harmonic transition-state theory on RPBE//rev-vdW-DF2 predicts that H2O* → OH* + H* on Ru(0001) precovered with 2.9 CH2CHCH2/nm² (slab area 1.02 × 10⁻¹⁴ cm² per cell) (remark: any barrier to entering the layer is left out) has a log10 of the reaction probability per collision from the gas (300 °C, if the layer doesn't block it) of -8.8. harmonic transition-state theory on r²SCAN+rVV10//rev-vdW-DF2 gives (CH3)2NNH2* → N(CH3)2* + NH2* on Mo(110) precovered with 5.3 Br atoms/nm² (slab area 1.12 × 10⁻¹⁴ cm² per cell) (remark: the same calculation in rev-vdW-DF2 missed its lab check on clean surfaces' barriers; the layer rearranges into a higher form than its reference, and a lower one may exist; any barrier to entering the layer is left out; may be too fast, as any rise to the separated fragments isn't counted) a log10 of the reaction probability per collision from the gas (300 °C, if the layer doesn't block it) of 0.0. harmonic transition-state theory on rev-vdW-DF2 gives the reaction Ir(MeCp)(chd)* → Ir(chd)* + (MeCp)* on Ir(211) precovered with 5.5 H per nm² (1.82 nm² cell, chd: 1,3-cyclohexadiene) (remark: this method missed its lab check on clean surfaces' barriers; may be too fast, as any rise to the separated fragments isn't counted) a log10 of the reaction probability per collision from the gas (300 °C, if the layer doesn't block it) of 0.0. harmonic transition-state theory on optB88-vdW//rev-vdW-DF2 predicts that the reaction Rh(acac)(cod)* → Rh(CH3C(O)CHC(CH2)O)(cod)* + H* on Rh(111) precovered with 11.4 Al per nm² (1.57 nm² cell, acac: acetylacetonate, cod: 1,5-cyclooctadiene) (remark: the same calculation in rev-vdW-DF2 missed its lab check on clean surfaces' barriers; the layer has a lower arrangement that the search missed; the surface itself rearranges; the search may have missed a lower arrangement of the layer; may be too fast, as any rise to the separated fragments isn't counted) has a log10 of the reaction probability per collision from the gas (300 °C) of 0.0.